AlIn6N7 (space group R3m, No. 160), Ga on the Al site, 1 out of 4; HSE06; ΔE_sub: 1.54 eV
InSbTe2 (space group R3m, No. 160), As on the Te site (site 1 of 2), 1 out of 14; PBEsol (remark: doubtful); ΔE_sub: 0.35 eV